crystal  symmetry  system  functional  remark  result
rhodium silicide (RhSi)  P2₁3  freestanding 0.81-nm-thick (111)-oriented thin film, asymmetric slab of 12 atomic layers, Rh-terminated top surface cut 0.81 Å above the next Si layer  PBEsol on rescaled r2SCAN geometries  -  g(EF), electronic density of states per atom at the Fermi level 0.681 states/(eV atom)
vanadium silicide (VSi₂)  P6₂22  vanadium atoms randomly occupying silicon lattice sites, 18% of Si sites, equivalent to 12.2 per 100 total lattice sites  r2SCAN on PBEsol geometries  -  g(EF), electronic density of states per atom at the Fermi level 0.53 states/(eV atom)
cobalt silicide (CoSi₂)  Fm3̄m  freestanding 1.23-nm-thick (111)-oriented thin film, atomic layers: 12, termination: Si on Co (both surfaces), as-cut outer layer spacing: 0.77 Å, adsorbate: N (ordered, top surface), coverage: 8.2 atoms/nm²  PBEsol on rescaled r2SCAN geometries  -  N(EF) per atom of the conductor 0.488 states/(eV atom)
RuSi  Pm-3m  free-standing 0.21 nm thick (110) film, 1 atomic layer  RPBE on rescaled r2SCAN geometries  -  g(EF), electronic density of states per atom at the Fermi level 0.850 states/(eV atom)
tungsten silicide (WSi₂)  I4/mmm  random distribution of C on the Si sublattice, 18% of Si sites, equivalent to 12.2 per 100 total lattice sites  DFT-PBEsol  the lattice partly rebuilt itself on relaxing; a cell changed shape, which a film might not allow; some light atoms bonded to each other  g(EF), electronic density of states per atom at the Fermi level 0.30 states/(eV atom)
hafnium nitride (HfN)  Fm3̄m  random distribution of S on the N sublattice, 6% of N sites, equivalent to 2.9 per 100 total lattice sites  LDA on PBEsol geometries  -  g(EF), electronic density of states per atom at the Fermi level 0.30 states/(eV atom)
Ir  Fm3̄m  freestanding 1.11-nm-thick (111)-oriented thin film, 5-atomic-layer slab, ordered F adsorption on the top side at a coverage of 7.8 × 10¹⁴ atoms/cm²  RPBE on rescaled r2SCAN geometries  -  N(EF) per atom of the conductor 1.21 states/(eV atom)
CoAl  Pm-3m  free-standing 1.2 nm thick (110) film, 6 atomic layers  RPBE on rescaled PBEsol geometries  -  g(EF), electronic density of states per atom at the Fermi level 0.553 states/(eV atom)